Calculated properties

HSE06 on r2SCAN geometries gives an O atom (bonded to 1 Ga and 2 Zn; 2.63 Å from the defect) at interstitial H (charge +1; as a hydroxyl; nearest metals Ga at 2.2 Å, Zn at 2.3 Å, Zn at 2.3 Å, Zn at 2.7 Å and Zn at 2.8 Å) in amorphous oxide with a metal composition of In:Ga:Zn = 1:3:6 (remark: such values missed their lab check; a learned potential made the glass; includes a lasting rearrangement of the glass) a ¹⁷O quadrupolar coupling constant C_Q of 3.70 MHz.
HSE06 on r2SCAN geometries gives a Zn atom (bonded to 5 O; 3.89 Å from the defect) at an O vacancy holding one H (charge +1; as H on metal; the missing O was bonded to 3 Ga; nearest metals Ga at 1.8 Å, Ga at 1.9 Å, Ga at 2.5 Å, Zn at 3.4 Å and Zn at 3.6 Å) in amorphous Ga-Zn-O with Ga:Zn = 1:2 (remark: such values missed their lab check; a learned potential made the glass; includes a lasting rearrangement of the glass) a zinc-67 quadrupolar coupling C_Q of 27.5 MHz.
DFT-HSE06 predicts that a C atom occupying a Cu lattice site in cuprite (Cu$_2$O) has a nearest-neighbour distance d$_{NN}$ of C (neighbour: O), charge +2 of 1.32 Å, a Δr(C) from the lattice site, q = +2 of 0.85 Å, a Δr(C) from the lattice site, q = +1 of 1.55 Å, a nearest-neighbour distance d$_{NN}$ of C (neighbour: O), charge -1 of 1.21 Å and a Δr(C) from the lattice site, q = -1 of 0.44 Å.
DFT-r2SCAN gives Al$_3$Nb (I4/mmm, no. 139) (D0₂₂ structure, equibiaxial tension in (110), normal direction relaxed) (remark: past the first instability in r2SCAN) a min. phonon freq. (14% biaxial strain, small-supercell q-points, excl. Γ acoustic modes, imaginary if < 0) of -0.82 THz.